{"compound": "Pd at the fcc Ir Σ5 (310)[001] symmetric tilt GB", "system": "substituting on the most compressed Ir site, one solute atom per 0.94 nm²", "method": "DFT (r2SCAN)", "remark": "this method missed its lab check", "segregation energy from substitutional solution in bulk iridium (negative when the solute is bound) [eV]": 0.19}